Calculated properties

a-Zr-Hf-O (cation ratio Zr:Hf = 83:17) / r2SCAN+rVV10 (remark: a learned potential made the glass) / specific heat capacity in the harmonic approximation at 500 K 0.486 J/g·K / specific heat capacity in the harmonic approximation at 600 K 0.502 J/g·K
a-Zr$_{0.5}$Ti$_{0.33}$Bi$_{0.17}$O$_{1.92}$ / r2SCAN+rVV10 (remark: a learned potential made the glass) / specific heat capacity in the harmonic approximation at 100 K 0.173 J/g·K / specific heat capacity in the harmonic approximation at 150 K 0.267 J/g·K / specific heat capacity in the harmonic approximation at 200 K 0.339 J/g·K / specific heat capacity in the harmonic approximation at 250 K 0.392 J/g·K / specific heat capacity in the harmonic approximation at 300 K 0.431 J/g·K / specific heat capacity in the harmonic approximation at 400 K 0.479 J/g·K
Co$_{0.75}$Hf$_{0.14}$B$_{0.11}$ metallic glass / r²SCAN (remark: a learned potential made the glass) / specific heat capacity in the harmonic approximation at 500 K 0.340 J/g·K / specific heat capacity in the harmonic approximation at 600 K 0.344 J/g·K
glassy SiC:H (5 at.% Si, 58 at.% C and 37 at.% H, ρ = 2.459 g/cm³) / r2SCAN+rVV10 (remark: a learned potential made the glass; the glass is under strong stress) / specific heat capacity in the harmonic approximation at 100 K 0.138 J/g·K / specific heat capacity in the harmonic approximation at 150 K 0.293 J/g·K / specific heat capacity in the harmonic approximation at 200 K 0.466 J/g·K / specific heat capacity in the harmonic approximation at 250 K 0.649 J/g·K / specific heat capacity in the harmonic approximation at 300 K 0.832 J/g·K / specific heat capacity in the harmonic approximation at 400 K 1.17 J/g·K